First-principles data

According to HSE, a neutral missing niobium atom (VNb) (14-fold site) in martensitic NbCo₂Sn (32-atom simulation cell) has a N(E) within ~0.4 eV of EF of 0.151 states/eV per atom, a spin polarization near EF of 77.68 %, a total magnetization of the cell of 19 Bohr magnetons and a max. atomic spin moment ms of 1.512 Bohr magnetons.
According to rev-vdW-DF2, a (110)-oriented VIr₂Zn surface (P4/mmm, #123) (t_film = 9.9 Å) has a N(E) within ~0.2 eV of EF of 0.665 states/eV per atom.
According to r²SCAN, Ti₄RuAlN₂ (P-6m2, #187) has a formation enthalpy of -1.24 eV atom⁻¹.
According to DFT-LDA, a neutral missing phosphorus atom (VP) in LaPSe (Pnma, #62) (24-atom simulation cell) (remark: doubtful: the moment doesn't fit the electron count, so bands are partly filled on this k-mesh) has a calculated E_gap (HOMO-LUMO) of 0.000 eV.
According to GGA-PBEsol, a film, in (010) orientation, of IrCo (~8 Å thick ({0001} of the parent hexagonal lattice)) has an E_vac − EF of 5.42 eV.
At the r²SCAN level, a neutral missing carbon atom (Va_C) in V₄InAlC₂ (P-6m2, #187) (relative to the pure elements, supercell of 32 atoms) shows a formation enthalpy of 2.79 eV.
According to r²SCAN, Sc6PtTe2 (P-62m) has a formation enthalpy of -0.98 eV atom⁻¹.
According to GGA-PBEsol, Pd2AuSi4 (R-3m) has a N(E) within ~0.4 eV of EF of 0.310 states/eV per atom.
At the r²SCAN level, F substituting for N (site 2 of 2) in Zr8Al4CN3 (P-3m1) (1 in 9) shows a N(E) within ~0.4 eV of EF of 0.404 states/eV per atom.
At the r²SCAN+SOC level, a (100)-oriented HfNbAg surface (P4/nmm, #129) (t_film = 5.1 Å) (remark: doubtful: it includes the strain energy of another functional's geometry) shows a surface energy σ of 2.02 J/m².
According to r²SCAN, a film, in (10-10) orientation, of TiV₂ (ca. 13 Å thick, outermost vanadium exchanged for tantalum) has an E_vac − EF of 3.96 eV.
According to GGA-PBEsol, a film, in (110) orientation, of Y₂NiIn (film thickness ~7 Å, plane indexed on the ordered lattice, Al replacing the outermost In atoms) has a mean nearest-neighbour (NN) spacing of 2.893 Å, a vertical distance between the top and bottom atoms of 4.824 Å and a substituent–host nearest-neighbor distance in the film of 3.105 Å.